First-principles data

the second saddle point on the aqueous H2O2 oxidation pathway of the Cd-Se bond of Cd(OH)(H2O)2-SeH, a cluster model of CdSe (3 further explicit waters, etchant at 1 mol/L, multistep oxidation; at this point: Se-O forms, Cd-Se breaks, O-O breaks and H transfer) was studied in ωB97M-V/SMD//B3LYP-D4 (remark: probably too high, as this functional overestimates saddles with a long O-O bond), where its Cd-Se Wiberg bond order (bond to the leaving group) equals 0.24, its intrinsic atomic orbital charge on the central Cd equals 1.53 e and its intrinsic atomic orbital charge on the leaving Se equals -0.53 e.